First-principles data

| Formula | Space group | System | Theory | Result |
|---|---|---|---|---|
| ordered GaP<sub>0.2</sub>As<sub>0.8</sub> | I-4m2, tetragonal | +1.6% biaxial strain in the (001) plane | r2SCAN | total energy per atom referenced to zero strain 4.432 meV/atom; mean biaxial stress (tension positive) 1.955 GPa |
| BaSnF6 | R-3m | -1% uniaxial strain along [11-20] | PBEsol+D3 | total energy per atom referenced to zero strain 0.382 meV/atom; uniaxial stress (tension positive) -0.785 GPa |
| InGaAlVAs<sub>4</sub> | Pm, monoclinic | +1.6% uniaxial strain along [100] | SevenNet-0 (machine-learned potential) | total energy per atom referenced to zero strain 1.139 meV/atom; uniaxial stress (tension positive) 0.874 GPa |
| ordered In<sub>0.5</sub>Al<sub>0.5</sub>P<sub>0.5</sub>As<sub>0.5</sub> | R3m, rhombohedral | -0.5% biaxial strain in the (0001) plane | N12 | total energy per atom referenced to zero strain 0.626 meV/atom; mean biaxial stress (tension positive) -0.800 GPa |
| zinc-blende SiC | - | +1.5% biaxial strain in the (110) plane, other dimensions held | PET-MAD-S 1.6 (machine-learned potential) | total energy per atom referenced to zero strain 7.922 meV/atom; mean biaxial stress (tension positive) 7.813 GPa |
| ScIr<sub>2</sub>Ga | Fm-3m, cubic | +2% biaxial strain in the (110) plane | SevenNet-l3i5 (machine-learned potential) | total energy per atom referenced to zero strain 9.058 meV/atom; mean biaxial stress (tension positive) 4.522 GPa |
| ordered Al<sub>2</sub>Se<sub>1.5</sub>S<sub>1.5</sub> | Cm, monoclinic | +1% uniaxial strain along [001], other dimensions held | rVV10 | total energy per atom referenced to zero strain 0.770 meV/atom; uniaxial stress (tension positive) 1.113 GPa |
| zinc-blende ZnS | F-43m | +4.5% shear strain between [110] and [001] | PBEsol | total energy per atom referenced to zero strain 5.920 meV/atom; τ 2.178 GPa |
| RbPtO<sub>6</sub>Cl | P312, trigonal | +0.5% uniaxial strain along [0001] | r2SCAN | total energy per atom referenced to zero strain 0.079 meV/atom; uniaxial stress (tension positive) 0.341 GPa |
| Na<sub>2</sub>PtI<sub>6</sub> | R-3, rhombohedral | -3% uniaxial strain along [11-20] | rVV10 | total energy per atom referenced to zero strain 1.925 meV/atom; uniaxial stress (tension positive) -0.587 GPa |
| LiI | P-3m1, trigonal | +1% uniaxial strain along [1-100], other dimensions held | rVV10 | total energy per atom referenced to zero strain 0.213 meV/atom; uniaxial stress (tension positive) 0.211 GPa |
| Ba<sub>2</sub>LiAuAs<sub>2</sub> | P-6m2, hexagonal | -2% biaxial strain in the (10-10) plane | PET-OMat-S (machine-learned potential) | total energy per atom referenced to zero strain 6.532 meV/atom; mean biaxial stress (tension positive) -1.933 GPa |